r²SCAN gives CaBiO(PO4) (space group P-1) a mean Ca Bader volume of 12.0 Å³, a mean Bi Bader volume of 20.1 Å³, a mean P Bader volume of 2.8 Å³ and a mean O Bader volume of 15.4 Å³.
r²SCAN+rVV10 gives NaTlB2Cl8 (space group R-3, rhombohedral) a mean Na Bader volume of 9.6 Å³, a mean Tl Bader volume of 29.5 Å³, a mean B Bader volume of 2.5 Å³ and a mean Cl Bader volume of 29.0 Å³.
r²SCAN+rVV10 gives C16H10Fe4O12S4 (space group P-1, triclinic) a mean Fe Bader volume of 9.6 Å³, a mean H Bader volume of 6.6 Å³, a mean C Bader volume of 10.0 Å³, a mean O Bader volume of 19.5 Å³ and a mean S Bader volume of 22.4 Å³.
r²SCAN gives Heusler LiAg2In (space group Fm-3m, cubic) a mean Li Bader volume of 3.6 Å³, a mean Ag Bader volume of 23.2 Å³ and a mean In Bader volume of 20.9 Å³.
r²SCAN gives strontium magnesium boride (SrMgB12) (space group P4/mmm, tetragonal) a mean Sr Bader volume of 16.5 Å³, a mean Mg Bader volume of 7.0 Å³ and a mean B Bader volume of 9.9 Å³.
r²SCAN+U predicts that lithium copper tungsten oxide (Li4CuWO6) (space group C2, monoclinic) has a mean Li Bader volume of 2.9 Å³, a mean Cu Bader volume of 8.6 Å³, a mean W Bader volume of 8.3 Å³ and a mean O Bader volume of 13.3 Å³.
r²SCAN+rVV10 gives Cs3TeO4Cl (space group P-43m, cubic) a mean Cs Bader volume of 39.0 Å³, a mean Te Bader volume of 14.4 Å³, a mean Cl Bader volume of 31.0 Å³ and a mean O Bader volume of 22.5 Å³.
r²SCAN predicts that barium bismuth vanadium oxide (Ba2BiV3O11) (space group P21/c, monoclinic) has a mean Ba Bader volume of 24.1 Å³, a mean Bi Bader volume of 17.4 Å³, a mean V Bader volume of 7.6 Å³ and a mean O Bader volume of 15.9 Å³.
r²SCAN gives the Ba-Fe-Al compound BaFeAl4 (space group Pmma, orthorhombic) a mean Ba Bader volume of 28.5 Å³, a mean Fe Bader volume of 31.0 Å³ and a mean Al Bader volume of 16.8 Å³.
r²SCAN gives NdP3O9 (space group C2221, orthorhombic) a mean Nd Bader volume of 16.2 Å³, a mean P Bader volume of 2.8 Å³ and a mean O Bader volume of 16.3 Å³.
r²SCAN gives Rb2Hf(PO4)2 (space group P-3, trigonal) a mean Rb Bader volume of 26.6 Å³, a mean Hf Bader volume of 9.9 Å³, a mean P Bader volume of 2.7 Å³ and a mean O Bader volume of 17.0 Å³.
r²SCAN gives the Ti-Ru-Pt compound Ti2RuPt (space group Cmcm, orthorhombic) a mean Ti Bader volume of 9.3 Å³, a mean Ru Bader volume of 19.1 Å³ and a mean Pt Bader volume of 22.6 Å³.
r²SCAN predicts that Sc12InAl3 (space group P4/mmm) has a mean Sc Bader volume of 16.1 Å³, a mean In Bader volume of 39.6 Å³ and a mean Al Bader volume of 37.1 Å³.
r²SCAN+rVV10 predicts that Ba6Te3SI2 (space group C2/m, monoclinic) has a mean Ba Bader volume of 30.2 Å³, a mean Te Bader volume of 54.0 Å³, a mean S Bader volume of 41.1 Å³ and a mean I Bader volume of 50.9 Å³.
r²SCAN predicts that manganese germanide (Mn11Ge8) (space group Pnma, orthorhombic) has a mean Mn Bader volume of 11.7 Å³ and a mean Ge Bader volume of 17.4 Å³.
r²SCAN gives MgSO3 (space group P21/c) a mean Mg Bader volume of 5.1 Å³, a mean S Bader volume of 13.0 Å³ and a mean O Bader volume of 14.8 Å³.
r²SCAN predicts that Sc5HfN5 (space group C2/m) has a mean Sc Bader volume of 10.3 Å³, a mean Hf Bader volume of 10.9 Å³ and a mean N Bader volume of 14.0 Å³.
r²SCAN+U gives LiFePO4 (space group Pnma, orthorhombic) a mean Li Bader volume of 3.3 Å³, a mean Fe Bader volume of 10.2 Å³, a mean P Bader volume of 2.8 Å³ and a mean O Bader volume of 14.5 Å³.
r²SCAN gives CaMg3GeN4 (space group Cm) a mean Ca Bader volume of 12.8 Å³, a mean Mg Bader volume of 5.3 Å³, a mean Ge Bader volume of 9.6 Å³ and a mean N Bader volume of 19.2 Å³.
r²SCAN predicts that Ti2PtGa (space group P4/mmm) has a mean Ti Bader volume of 10.7 Å³, a mean Pt Bader volume of 24.0 Å³ and a mean Ga Bader volume of 16.6 Å³.
r²SCAN predicts that the Y-Ir-Cu compound Y2IrCu (space group Fm-3m, cubic) has a mean Y Bader volume of 14.9 Å³, a mean Ir Bader volume of 30.8 Å³ and a mean Cu Bader volume of 20.3 Å³.
r²SCAN predicts that scandium palladium germanide (Sc4Pd7Ge6) (space group Im-3m, cubic) has a mean Sc Bader volume of 11.1 Å³, a mean Pd Bader volume of 18.6 Å³ and a mean Ge Bader volume of 18.0 Å³.
r²SCAN+rVV10 predicts that Si3H (space group R-3m, rhombohedral) has a mean Si Bader volume of 19.6 Å³ and a mean H Bader volume of 12.8 Å³.
r²SCAN predicts that barium scandium tantalum sulfide (Ba2ScTaS6) (space group P21/c, monoclinic) has a mean Ba Bader volume of 26.0 Å³, a mean Sc Bader volume of 10.0 Å³, a mean Ta Bader volume of 11.8 Å³ and a mean S Bader volume of 27.7 Å³.
r²SCAN predicts that the La-In-Ga compound La5In2Ga (space group Pbam, orthorhombic) has a mean La Bader volume of 28.2 Å³, a mean In Bader volume of 40.1 Å³ and a mean Ga Bader volume of 33.5 Å³.
r²SCAN gives Ti4Mo2C3S3 (space group C2/c, monoclinic) a mean Ti Bader volume of 8.6 Å³, a mean Mo Bader volume of 12.5 Å³, a mean C Bader volume of 11.9 Å³ and a mean S Bader volume of 18.7 Å³.
r²SCAN gives lanthanum iron copper silicide (LaFeCuSi2) (space group I-4m2, tetragonal) a mean La Bader volume of 20.6 Å³, a mean Fe Bader volume of 14.0 Å³, a mean Cu Bader volume of 14.3 Å³ and a mean Si Bader volume of 18.4 Å³.
r²SCAN+rVV10 predicts that Bi2ScS4Br (space group C2/m, monoclinic) has a mean Bi Bader volume of 21.9 Å³, a mean Sc Bader volume of 10.2 Å³, a mean S Bader volume of 26.5 Å³ and a mean Br Bader volume of 31.3 Å³.
r²SCAN predicts that yttrium bismuth oxide (YBiO4) (space group C2/c, monoclinic) has a mean Y Bader volume of 12.1 Å³, a mean Bi Bader volume of 13.1 Å³ and a mean O Bader volume of 13.5 Å³.
r²SCAN gives copper aluminum hafnium sulfide (CuAlHfS4) (space group Imma, orthorhombic) a mean Cu Bader volume of 14.1 Å³, a mean Al Bader volume of 4.8 Å³, a mean Hf Bader volume of 12.0 Å³ and a mean S Bader volume of 25.2 Å³.
r²SCAN+U gives MnFeF5·2H2O (space group Imma, orthorhombic) a mean Mn Bader volume of 9.9 Å³, a mean Fe Bader volume of 7.2 Å³, a mean O Bader volume of 17.9 Å³, a mean H Bader volume of 1.9 Å³ and a mean F Bader volume of 14.6 Å³.
r²SCAN gives the La-Ni-Ga compound La3Ni7Ga2 (space group R-3m, rhombohedral) a mean La Bader volume of 20.1 Å³, a mean Ni Bader volume of 14.7 Å³ and a mean Ga Bader volume of 14.0 Å³.